First-principles data

[DFT-PBE] monoclinic Nb1 O8 Ta1 Y2 (C2, monoclinic), neutral Va_O defect (site 3 of 4), periodic cell with 24 atoms: largest shift of a host atom = 0.256 Å
[DFT-PBEsol] hexagonal GeO2, neutral H_i defect, periodic cell with 27 atoms: largest shift of a host atom = 0.368 Å
[DFT-r2SCAN] SrSiO3 (Pm-3m), neutral O interstitial, 40-atom cell: largest shift of a host atom = 0.687 Å
[DFT-r2SCAN] monoclinic C2 Ge3 Si5 (Cm, monoclinic), neutral Va_Si defect (site 4 of 5), periodic cell with 30 atoms: largest shift of a host atom = 1.972 Å
[DFT-PBE] alpha-WSi2, neutral O_i defect, biaxially strained by +1% in the (001) plane, cell of 27 atoms: largest shift of a host atom = 0.272 Å
[PBE+D3(BJ)] hexagonal In2 S1 Se1 (P-6m2, hexagonal), neutral S_i defect, periodic cell with 32 atoms: largest shift of a host atom = 2.152 Å
[DFT-PBEsol] tetragonal Ca6 Pb1 Sr1 (P4/mmm, tetragonal), neutral Pb_i defect, periodic cell with 32 atoms: largest shift of a host atom = 0.972 Å
[DFT-PBE] triclinic Ge1 In1 O7 Sc1 Si1 (P1, triclinic), neutral Li_i defect, periodic cell with 33 atoms: largest shift of a host atom = 0.534 Å
[DFT-PBEsol] trigonal Ge2 Si3 Sn1 (P3m1, trigonal), neutral H_i defect, periodic cell with 24 atoms: largest shift of a host atom = 0.614 Å
[DFT-r2SCAN] wurtzite MgO (P63mc, hexagonal), neutral O_i defect, periodic cell with 48 atoms: largest shift of a host atom = 0.751 Å
[DFT-PBEsol] monoclinic C1 Ge4 Si5 (Cm, monoclinic), neutral C_Si defect (next to 2 C), periodic cell with 30 atoms: largest shift of a host atom = 0.584 Å
[DFT-r2SCAN] Mo, neutral N_i defect, periodic cell with 32 atoms: largest shift of a host atom = 0.354 Å
[DFT-PBEsol] hexagonal Cu1 In1 S2 (P63/mmc, hexagonal), neutral In_i defect, periodic cell with 32 atoms: largest shift of a host atom = 0.689 Å
[DFT-PBE] triclinic Ag1 Al3 (P-1, triclinic), neutral Ag_i defect, periodic cell with 32 atoms: largest shift of a host atom = 1.775 Å
[DFT-PBEsol] tetragonal Al1 Ga1 P2 (P-4m2, tetragonal), neutral Ga_i defect, periodic cell with 32 atoms: largest shift of a host atom = 0.118 Å
[PBE+D3(BJ)] triclinic S3 Se1 Sn2 (P-1, triclinic), neutral S_i defect, periodic cell with 24 atoms: largest shift of a host atom = 1.463 Å